DFT results

We ran transition-state theory on r2SCAN+rVV10 (no better than guessing on published processes) on the initial uptake of Si3H8 with no inhibitor on bare (100) face of germanium (asymmetric dimers, p(2×2) periodicity) versus noncrystalline SiO2 carrying 4.1 OH groups per square nanometre (precursor at 10 Pa) (remark: this method missed its lab check on sticking probabilities; first steps on ideal surfaces, not a film's selectivity; one patch of a glass that a learned potential made; the limits are for a further step that takes 1 s or no time; the slab has a lower form; this approach missed its lab check on selectivity) and found that its lower bound on log10 of the uptake rate on bare germanium relative to SiO2 at 500 °C is 6.9, its lower bound on log10 of the uptake rate on bare germanium relative to SiO2 at 600 °C is 4.8, its upper-bound log10 relative uptake rate on clean, unpassivated Ge with respect to SiO2 at 500 °C is 8.1 and its upper-bound log10 relative uptake rate on clean, unpassivated Ge with respect to SiO2 at 600 °C is 7.2.